Calculated properties

At the rev-vdW-DF2 level, CH₂CH₂OH adsorbed on PF₃-precovered Ru(0001) with 2.9 PF₃ per nm² (surface cell area 1.02 nm²) shows a nearest-neighbour C_ads–Ru_surf distance of 2.17 Å, a nearest-neighbour H_ads–Ru_surf distance of 2.01 Å, a nearest-neighbour O_ads–Ru_surf distance of 2.22 Å, a longest C-H bond length in the adsorbate of 1.15 Å, a d_C–C of the adsorbed species of 1.52 Å and an intramolecular C–O bond length of the adsorbed species of 1.46 Å.
At the rev-vdW-DF2 level, CH₃C(CH₂)C(CH₃)CH₃ on the mixed aluminum/ruthenium-terminated RuAl (110) surface shows a nearest-neighbour C_ads–Ru_surf distance of 2.14 Å, a nearest-neighbour H_ads–Ru_surf distance of 2.01 Å, an intramolecular C–H bond length of the adsorbed species of 1.15 Å and a maximum C–C bond distance in the adsorbate of 1.52 Å.